DFT results

Compound; Space group; System; Theory; Remark; Maximum zone-center phonon frequency (no LO-TO splitting) [cm⁻¹]
MgZr2N3I; P4/mmm; -; GGA-PBEsol; without LO-TO splitting; 652
Sc2Ga2AlN5; R-3m; -; MACE-MPA-0 (machine-learned potential); without LO-TO splitting; 661
Y4Bi3Sb; Pm-3m; +4.5% shear strain between [110] and [001]; GGA-PBE; without LO-TO splitting; 151
RuIr; P4/mmm; -; GGA-PBE; without LO-TO splitting; 165
Mg2Zn2SeTe3; Pmm2; +3.6% shear strain between [001] and [010]; GGA-PBE; without LO-TO splitting; 277
GePbCSn; Pmm2; -; SevenNet-0 (machine-learned potential); "doubtful: it relaxed to a cell whose proportions differ from the given one's by over 8%; without LO-TO splitting"; 492
In6N3P2As; P3m1; -; MACE-MPA-0 (machine-learned potential); without LO-TO splitting; 505
In4PSb3; Pmm2; -; GGA-PBE; without LO-TO splitting; 275
In3Ga2BN6; P3m1; -; GFN1-xTB (tight binding); without LO-TO splitting; 972
AgCuAl2; P2/m; +2.4% biaxial strain in the (001) plane, other dimensions held; PET-OMAD-S (machine-learned potential); without LO-TO splitting; 334
Li2AgCl3; C2/m; -; SevenNet-0+D3(BJ) (machine-learned potential); without LO-TO splitting; 310
RhPtAl2; P4/mmm; -2.25% biaxial strain in the (001) plane, other dimensions held; PET-MAD-S 1.6 (machine-learned potential); without LO-TO splitting; 420